Computed values

According to HSE06, Ge₂O₃ (space group R3̄c, rhombohedral) has a calculated smallest direct band-gap energy E_g,dir of 3.59 eV and a bandgap calculated with spin–orbit coupling (SOC) of 3.59 eV.
At the r2SCAN+rVV10 level, LiY₂AgTe₄ (space group P4̄, tetragonal) shows a calculated smallest direct band-gap energy E_g,dir of 1.05 eV.
At the HSE06 level, LiGdCd₁₀O₈S₄ (space group P1, triclinic) shows a calculated smallest direct band-gap energy E_g,dir of 1.56 eV.
At the r2SCAN+rVV10 level, Sb₃AsS₆ (space group P2₁, monoclinic) (without spin polarization) shows a calculated smallest direct band-gap energy E_g,dir of 1.55 eV.
At the HSE06 level, Mg₂SnTe₄ (space group I4̄, tetragonal) shows a calculated smallest direct band-gap energy E_g,dir of 1.70 eV.
According to HSE06, Ba₁₀As₂Se₇ (space group P2₁/c, monoclinic) has a calculated smallest direct band-gap energy E_g,dir of 1.51 eV and a bandgap calculated with spin–orbit coupling (SOC) of 1.48 eV.
At the HSE06 level, NaGd2Al3Si2O12 (space group I41/acd) shows a calculated smallest direct band-gap energy E_g,dir of 5.77 eV.
According to r2SCANh, RuCd₂H₆ (space group R3̄, rhombohedral) has a calculated smallest direct band-gap energy E_g,dir of 4.10 eV, a bandgap calculated with spin–orbit coupling (SOC) of 3.85 eV, a calculated density of 6.65 g/cm^3 and a ΔE vs. competing phases of -56 meV per atom.
According to HSE06, Mg₂Si₅N₈ (space group Cc, monoclinic) has a calculated smallest direct band-gap energy E_g,dir of 4.78 eV, a calculated density of 2.98 g/cm^3 and a ΔE vs. competing phases of 52 meV per atom.
At the HSE06 level, U₄V₂O₁₃(SeO₄)₄ (space group P1̄, triclinic) shows a calculated smallest direct band-gap energy E_g,dir of 3.78 eV.
According to HSE06, ZrAl₈C₇ (space group R3̄m, rhombohedral) has a calculated smallest direct band-gap energy E_g,dir of 1.04 eV and a bandgap calculated with spin–orbit coupling (SOC) of 0.30 eV.
At the HSE06 level, Bi₂MgO₄ (space group P4₂/mbc, tetragonal) shows a calculated smallest direct band-gap energy E_g,dir of 3.49 eV, a calculated density of 7.39 g/cm^3 and a ΔE vs. competing phases of 7 meV per atom.